Formula, Case, Method, Remark, Highest filled level relative to the vacuum (on the atom's side) [eV], Lowest empty level relative to the vacuum (on the atom's side) [eV]
one Zn atom on free-standing monolayer 1H-WSe2 with two neighbouring Se vacancies in the upper face, "where it lands from above, in a periodic sheet of 79 atoms", r²SCAN+rVV10, -, -4.81, -4.30
isolated Bi atom on a suspended pristine 1H-MoTe2 monolayer, "adatom binding site, substrate supercell of 63 atoms", r²SCAN+rVV10, -, -4.87, -3.87
"isolated Ni atom on defective free-standing ML GaS (one V_S, upper face)", "where the adatom comes to rest from above, 2D periodic sheet model with 63 atoms", HSE06+rVV10 on r²SCAN+rVV10 geometries, -, -6.57, -3.68
one Cu atom on free-standing monolayer h-BN with a six-atom hole (one ring) whose 6 rim atoms each carry one H, "where it lands, in a periodic sheet of 72 atoms", HSE06+rVV10 on r²SCAN+rVV10 geometries, -, -4.45, -2.80
"one Ag atom on free-standing monolayer h-BN with a single B vacancy, at 6% biaxial tension", "adatom binding site, substrate supercell of 71 atoms", HSE06+rVV10 on r²SCAN+rVV10 geometries, -, -6.52, -4.27
single Hf atom on freestanding 1H-MoS2 monolayer with an S divacancy formed by removing the top and bottom S atoms of one column, "adatom binding site, substrate supercell of 79 atoms", r²SCAN+rVV10, -, -5.51, -4.31
Na single atom on freestanding 1H-MoS2 (monolayer) with a 21.8° tilt grain boundary of 5-7 dislocation cores and Mo-Mo bonds, "adatom binding site, substrate supercell of 120 atoms", HSE06+rVV10 on r²SCAN+rVV10 geometries, "the cell has a second, opposite boundary", -5.47, -4.81
"Mg single atom on pristine 1T-phase ZrS2 monolayer, free-standing", "adatom binding site, substrate supercell of 48 atoms", HSE06+rVV10 on r²SCAN+rVV10 geometries, the spin state depends on the k-mesh, -4.72, -4.47
"one Pt atom on free-standing monolayer h-BN with a single B vacancy, at 6% biaxial tension", "adatom binding site, substrate supercell of 71 atoms", HSE06+rVV10 on r²SCAN+rVV10 geometries, -, -5.52, -3.79
Fe single atom on divacancy-defective freestanding h-BN monolayer, "adatom binding site, substrate supercell of 70 atoms", HSE06+rVV10 on r²SCAN+rVV10 geometries, -, -5.96, -2.96
lone platinum adatom on suspended monolayer 1H-MoSe2 with one Mo vacancy and its entire first Se coordination shell of six atoms also vacant, "adatom binding site, substrate supercell of 74 atoms", r²SCAN+rVV10, -, -5.40, -5.02
"single Mn atom on free-standing monolayer 1H-MoSe2 with a V_MoSe3 vacancy complex (one Mo and three neighbouring Se, cut from the upper face)", "where the adatom comes to rest from above, 2D periodic sheet model with 77 atoms", HSE06+rVV10 on r²SCAN+rVV10 geometries, -, -5.66, -4.74
lone zinc adatom on suspended monolayer 1H-MoS2 with one Mo vacancy and its entire first S coordination shell of six atoms also vacant, "adatom binding site, substrate supercell of 74 atoms", HSE06+rVV10 on r²SCAN+rVV10 geometries, -, -6.16, -5.48
single Sr adatom on freestanding single-layer h-BN with an B-centred tetravacancy (central B and its three neighbours removed), "adatom binding site, substrate supercell of 68 atoms", r²SCAN+rVV10, -, -2.55, -1.99
"Au on free-standing 1L h-BN with an H-passivated single-ring hexavacancy, one H on each of its 6 edge atoms", "adatom binding site, substrate supercell of 72 atoms", r²SCAN+rVV10, -, -5.40, -4.10
single Co atom on freestanding 1H-WS2 monolayer with one S vacancy in the top S layer, "where the adatom comes to rest from above, 2D periodic sheet model with 80 atoms", HSE06+rVV10 on r²SCAN+rVV10 geometries, -, -5.78, -4.11
single Ir atom on free-standing ML 1T-ZrS2 with a top-bottom S vacancy pair at the shortest possible separation, "adatom binding site, substrate supercell of 46 atoms", r²SCAN+rVV10, the spin state depends on the k-mesh, -5.19, -5.02
one Zn atom on free-standing monolayer h-BN with a four-atom hole (one B and its three neighbours), "where it lands, in a periodic sheet of 68 atoms", HSE06+rVV10 on r²SCAN+rVV10 geometries, -, -5.64, -2.17
isolated Ga atom on a suspended pristine 1H-MoTe2 monolayer, "adatom binding site, substrate supercell of 63 atoms", r²SCAN+rVV10, -, -4.12, -3.75
isolated Mo atom on substrate-free 1H-MoS2 single layer with a same-side S vacancy pair on nearest-neighbour sites of the upper face, "where the adatom comes to rest from above, 2D periodic sheet model with 79 atoms", r²SCAN+rVV10, -, -5.36, -4.79
Li adatom on free-standing O-doped 1H-MoS2 monolayer (one upper-face S replaced by O), "where the adatom comes to rest from above, 2D periodic sheet model with 81 atoms", r²SCAN+rVV10, the spin state depends on the k-mesh, -4.15, -4.07
single Sc adatom on freestanding single-layer h-BN with an B-centred tetravacancy (central B and its three neighbours removed), "adatom binding site, substrate supercell of 68 atoms", r²SCAN+rVV10, -, -3.45, -2.76